Si(100)-(2×1), with one OH and one H on each dimer, and every OH on the same side of the row, surface Si atom (bonded to 3 Si, and to O of the adsorbate; 1.5 Å below the adsorbate-free surface's top heavy atom) beside reacted acetone (turned into C3H7O (with H from the slab, on Si)), coverage 0.85 per nm² by r2SCAN ΔSCF on r2SCAN+rVV10 geometries (remark: other products may be lower) -> Si 2p3/2 binding energy (referenced to the vacuum level of the adsorbate-free surface, calibrated to one measured line) 104.31 eV, Si 2p3/2 binding energy shift relative to the substrate peak 0.74 eV, Si 2p3/2 core-level shift excluding final-state screening, relative to the same line of the substrate 0.38 eV, core-hole screening contribution to the Si 2p3/2 BE shift relative to the substrate signal 0.36 eV